Computed values

## intermetallic V2Au3Zn (space group P4/mmm)
DFT (PBEsol) results
average volume per atom: 15.2 Å³/atom